Task: estimate the r²SCAN+U result for GeV2O4 (Fd-3m).
Answer: energy of formation -2.13 eV per atom

Q: What does r²SCAN give for hexagonal HfBe2 (P6/mmm, hexagonal) (non-spin-polarized)?
A: The energy of formation is -0.20 eV per atom.

Task: estimate the r²SCAN result for tetragonal CsAgCl2 (I4/mcm, tetragonal).
Answer: energy of formation -1.44 eV per atom

Task: estimate the HSE06 result for monoclinic NaLi3(SO4)2 (C2, monoclinic).
Answer: energy of formation -1.92 eV per atom

Q: What does r²SCAN+rVV10 give for Rb3Mo7S14F3 (P-1)?
A: The energy of formation is -1.37 eV per atom.

Q: What does PBE give for LaOS (I4/mmm)?
A: The energy of formation is -2.60 eV per atom.

Q: What does r²SCAN+rVV10 give for monoclinic K2CuPtCl6 (P2_1, monoclinic)?
A: The energy of formation is -1.34 eV per atom.

Q: What does HSE06 give for CaSO4 (I-42m)?
A: The energy of formation is -2.27 eV per atom.
Experimentally, CaSO4 (Cmcm) has a formation enthalpy of -1432.7 kJ/mol (298 K).

Task: estimate the r²SCAN result for cubic Cs3AgCl4 (I-43m, cubic).
Answer: energy of formation -1.82 eV per atom

Task: estimate the r²SCAN result for tetragonal Ti5PdSb2 (P-4m2, tetragonal).
Answer: energy of formation -0.50 eV per atom

Task: estimate the r²SCAN result for rhombohedral Gd4Ag15In5 (R3m, rhombohedral).
Answer: energy of formation -0.22 eV per atom

Q: What does r²SCAN give for trigonal Lu2YPt2 (P3m1, trigonal)?
A: The energy of formation is -1.16 eV per atom.

Task: estimate the r²SCAN result for K3FeO4 (Pnma).
Answer: energy of formation -1.61 eV per atom

Q: What does optB86b-vdW give for hexagonal TlYF6 (P-6m2, hexagonal)?
A: The energy of formation is -3.01 eV per atom.

Q: What does r²SCAN+rVV10 give for orthorhombic NaOH·3H2O (Cmc2_1, orthorhombic)?
A: The energy of formation is -1.17 eV per atom.

Q: What does r²SCAN+rVV10 give for monoclinic FeNb2S4 (Cc, monoclinic)?
A: The energy of formation is -1.13 eV per atom.